Computed values

We ran MACE-MPA-0 (machine-learned potential) on vanadium metal [Im3̄m, cubic] (uniaxial [111] strain of +0.75%) and found that its elastic strain energy is 0.050 meV per atom and its σ (uniaxial, tension positive) is 0.158 GPa. We ran EAM (force field) on Ag₃Pt₅ [Amm2, orthorhombic] ((001) in-plane biaxial strain of +0.5%) and found that its elastic strain energy is 0.652 meV per atom and its mean in-plane normal stress in the tension-positive convention is 1.391 GPa. When CoFeMn₂ [Amm2, orthorhombic] ((001) in-plane biaxial strain of +1%) is calculated with DFT-r2SCAN (remark: doubtful), the elastic strain energy is 3.476 meV per atom. When Sn₅S₂Se₂Te [R3m, rhombohedral] ((101̄0) in-plane biaxial strain of +1.6%) is calculated with DFT-PBEsol, the elastic strain energy is 3.368 meV per atom and the mean in-plane normal stress in the tension-positive convention is 1.279 GPa. When Sn3Ge4Si3 [Imm2] (+1.5% biaxial strain in the (001) plane, other dimensions held) is calculated with SevenNet-0 (machine-learned potential), the elastic strain energy is 3.780 meV per atom and the mean in-plane normal stress in the tension-positive convention is 1.484 GPa. When Ni₄Ta₃ [I4/mmm, tetragonal] (uniaxial [100] strain of +2%) is calculated with EAM (force field), the elastic strain energy is -0.840 meV per atom and the σ (uniaxial, tension positive) is -0.939 GPa. When cadmium(II) telluride [P4₂/mnm, tetragonal] ([001]–[110] shear strain: +1.12%) is calculated with PET-OMat-S (machine-learned potential), the elastic strain energy is 0.129 meV per atom and the shear stress component is 0.100 GPa. When Cd₄Se₃Te [Cm, monoclinic] ((100) in-plane biaxial strain of -1.2%) is calculated with Stillinger-Weber (force field), the elastic strain energy is 2.696 meV per atom and the mean in-plane normal stress in the tension-positive convention is -1.257 GPa. We ran PET-MAD-S 1.6 (machine-learned potential) on magnesium telluride [F4̄3m, cubic] ((110) in-plane biaxial strain of +1%) and found that its elastic strain energy is 1.265 meV per atom and its mean in-plane normal stress in the tension-positive convention is 0.574 GPa. We ran BEEF-vdW on Cr3WTi2C6 [C2/m] (-3% uniaxial strain along [010]) (remark: doubtful) and found that its elastic strain energy is 8.973 meV per atom and its σ (uniaxial, tension positive) is -10.22 GPa. We ran GAM on CdCu₂GeSe₂Te₂ [C2, monoclinic] (under biaxial strain of -2.4% in the (010) plane, other dimensions fixed) and found that its elastic strain energy is 9.897 meV per atom and its mean in-plane normal stress in the tension-positive convention is -2.248 GPa. When Ni4SiGe3 [Pm] (+3% biaxial strain in the (010) plane) is calculated with DFT (LDA) (remark: doubtful), the elastic strain energy is 10.17 meV per atom. When AlPd₂Y [P6₃/mmc, hexagonal] ((0001) in-plane biaxial strain of +2%) is calculated with DFT-r2SCAN (remark: doubtful), the elastic strain energy is 8.498 meV per atom. When X2-scandium monosilicate ((001) in-plane biaxial strain of -0.75%) is calculated with PET-MAD-S 1.6+D3(BJ) (machine-learned potential), the elastic strain energy is 1.009 meV per atom and the mean in-plane normal stress in the tension-positive convention is -1.903 GPa. When Cd3Zn2Te5 [Cm] (+1.6% biaxial strain in the (100) plane, other dimensions held) is calculated with DFT-r2SCAN (remark: doubtful), the elastic strain energy is 4.451 meV per atom. When baddeleyite (zirconium oxide) ([010]–[100] shear strain: +4.5%) is calculated with DFT-PBEsol, the elastic strain energy is 9.637 meV per atom and the shear stress component is 5.861 GPa. When Ag₂Te₂O₇ [Imma, orthorhombic] (under biaxial strain of +1.5% in the (001) plane, other dimensions fixed) is calculated with DFT-PBEsol, the elastic strain energy is 4.922 meV per atom and the mean in-plane normal stress in the tension-positive convention is 4.342 GPa. We ran SevenNet-0 (machine-learned potential) on Ag₅ZrMg₄ [P4/mmm, tetragonal] ((110) in-plane biaxial strain of +0.5%) and found that its elastic strain energy is 0.235 meV per atom and its mean in-plane normal stress in the tension-positive convention is 0.388 GPa. When In5AlP5Sb [Pmm2] (+2% uniaxial strain along [100]) is calculated with DFT-PBEsol, the elastic strain energy is 2.668 meV per atom and the σ (uniaxial, tension positive) is 1.657 GPa. We ran PET-OMat-S (machine-learned potential) on Co₆USc₃Ge₂ [P3m1, trigonal] ((0001) in-plane biaxial strain of +2%) and found that its elastic strain energy is 8.267 meV per atom and its mean in-plane normal stress in the tension-positive convention is 4.529 GPa. We ran PET-OMAD-S (machine-learned potential) on WMo2TaO8 [P2/m] (+2.25% shear strain between [100] and [001]) and found that its elastic strain energy is 5.489 meV per atom and its shear stress component is 6.962 GPa. We ran PET-OMat-S (machine-learned potential) on RhLi₂Cs₂O₄ [Immm, orthorhombic] (under biaxial strain of +3% in the (001) plane, other dimensions fixed) and found that its elastic strain energy is 11.39 meV per atom and its mean in-plane normal stress in the tension-positive convention is 3.408 GPa. When SnGeSe₂ [R3̄m, rhombohedral] (uniaxial [112̄0] strain of +2%) is calculated with PET-OMat-S (machine-learned potential), the elastic strain energy is 1.529 meV per atom and the σ (uniaxial, tension positive) is 0.979 GPa. We ran DFT-PBEsol on Ge₃Si [P2₁/m, monoclinic] ((001) in-plane biaxial strain of +2%) and found that its elastic strain energy is 8.713 meV per atom and its mean in-plane normal stress in the tension-positive convention is 3.152 GPa. When Sn₂Pd₂Nd [I4/mmm, tetragonal] (uniaxial [100] strain of -3%) is calculated with MACE-MPA-0 (machine-learned potential), the elastic strain energy is 1.833 meV per atom and the σ (uniaxial, tension positive) is -0.765 GPa. When Ir₇Cu [Fm3̄m, cubic] ((001) in-plane biaxial strain of -2%) is calculated with DFT-HSE06, the elastic strain energy is 22.34 meV per atom and the mean in-plane normal stress in the tension-positive convention is -13.01 GPa. We ran SevenNet-0 (machine-learned potential) on PtCo₂FeN [P4/mmm, tetragonal] ((001) in-plane biaxial strain of +2%) and found that its elastic strain energy is 8.370 meV per atom and its mean in-plane normal stress in the tension-positive convention is 5.872 GPa. We ran DFT-PBEsol on Ir₆MoNb [P6̄m2, hexagonal] (uniaxial [11̄00] strain of +0.8%) and found that its elastic strain energy is 1.504 meV per atom and its σ (uniaxial, tension positive) is 4.314 GPa. When CuZn₇ [Fmmm, orthorhombic] ((010) in-plane biaxial strain of -3%) is calculated with DFT-HSE06 (remark: doubtful), the elastic strain energy is 9.029 meV per atom. We ran MACE-MPA-0+D3(BJ) (machine-learned potential) on Cu₂SrO₂ [I4₁/amd, tetragonal] ((100) in-plane biaxial strain of +3%) and found that its elastic strain energy is 13.17 meV per atom and its mean in-plane normal stress in the tension-positive convention is 4.507 GPa. We ran PET-MAD-S 1.6+D3(BJ) (machine-learned potential) on Pt₂ZrSe₆ [C2/m, monoclinic] ((001) in-plane biaxial strain of -2.4%) and found that its elastic strain energy is 6.603 meV per atom and its mean in-plane normal stress in the tension-positive convention is -1.983 GPa. When C₃H₃BrN₂O₃ [P2₁/m, monoclinic] ((100) in-plane biaxial strain of +0.5%) is calculated with rVV10, the elastic strain energy is 0.063 meV per atom and the mean in-plane normal stress in the tension-positive convention is 0.176 GPa.